{"compound": "C14 zirconium dialuminide", "space_group": "P63/mmc", "system": "Zn_Al center (site 1 of 2), 1 out of 24", "method": "r²SCAN", "energy of substitution [eV]": 0.1}
{"compound": "magnesium metastannate (MgSnO3)", "space_group": "R3m", "system": "(0001) biaxial strain ε_∥ = +2%, ordered-cell indexing", "method": "rev-vdW-DF2", "a [Å]": 3.333, "c [Å]": 22.09}
{"compound": "In2Ga2AlAs4P", "space_group": "Cm", "method": "SevenNet-l3i5 (machine-learned potential)", "G_VRH [GPa]": 29.95, "Young's modulus (Voigt–Reuss–Hill average) [GPa]": 76.55, "highest Gamma-point phonon wavenumber of the calculated cell [cm⁻¹]": 341.2, "ΔE_mix vs. Cm In2Ga2AlP5 and Cm In2Ga2AlAs5 [meV per atom]": 2.713}
{"compound": "LaPtIn", "space_group": "P-62m", "system": "Pb substituting for In, 11.1% Pb", "method": "r²SCAN", "a [Å]": 7.802, "c [Å]": 4.114, "mean distance between the dopant and its 12 nearest neighbours [Å]": 3.277, "atomic volume change ΔΩ/Ω_0 [%]": 0.485}
{"compound": "SnGeO4", "space_group": "Cmmm", "system": "(010) surface, 13.1 Å film", "method": "HSE06@PBE", "theoretical bandgap energy [eV]": 2.5}
{"compound": "SnMgTiTe4", "system": "sheet", "method": "PBE", "a [Å]": 4.108, "distance between the outermost atomic planes [Å]": 11.10}
{"compound": "(11-20)-oriented NaKCl2 surface", "space_group": "R-3m", "system": "film thickness 8.5 Å", "method": "HSE06@PBE", "E_vac − E_VBM [eV]": 7.1}
{"compound": "(110)-oriented tetragonal zircon bismuth vanadium tetraoxide surface", "space_group": "I41/amd", "system": "film thickness 5.2 Å", "method": "PBE", "electron affinity χ [eV]": 4.6}
{"compound": "(001)-oriented Ta2Mo surface", "space_group": "Fmmm", "system": "film thickness 6.8 Å", "method": "PBEsol", "average DOS within approximately ±0.2 eV of the Fermi level [states/eV per atom]": 1.165}
{"compound": "In3AlGa2Se6", "system": "sheet", "method": "revTPSS", "direction-averaged hole mass m_h (harmonic mean) [m_0]": 2.703}
{"compound": "Al2Cu", "space_group": "P-3m1", "system": "Zn_Al center, dopant: Zn, 25%", "method": "PBEsol", "average DOS within approximately ±0.4 eV of the Fermi level [states/eV per atom]": 0.311}
{"compound": "InAl5N6", "space_group": "P31m", "system": "Sn_Al center (site 1 of 2), 1 out of 15", "method": "rSCAN", "remark": "doubtful: it includes the strain energy of another functional's geometry", "energy of substitution [eV]": 5.4}
{"compound": "InAl2P3", "space_group": "P3m1", "method": "PBEsol", "atomic volume [Å3/atom]": 22}
{"compound": "La2AlGaO6", "space_group": "R-3", "method": "PBE", "calculated density [g/cc]": 6.689, "average distance from each atom to its closest neighbor [Å]": 2.038, "a [Å]": 5.508, "c [Å]": 13.33, "average distance d_avg from Ga to the 6 nearest atoms [Å]": 2.003, "average distance d_avg from Al to the 6 nearest atoms [Å]": 1.926}
{"compound": "Si9Ge3N16", "space_group": "P1", "system": "neutral V_Si center (site 7 of 9), 28-atom simulation cell", "method": "LDA", "remark": "doubtful: the run may have ended in a false, metastable or unconverged electronic or spin state", "total magnetization of the cell [μB]": 1.967, "largest on-site spin moment [μB]": 0.646}
{"compound": "BaSrBi4O8", "system": "sheet", "method": "HSEsol", "remark": "doubtful", "electron affinity χ [eV]": 1.9}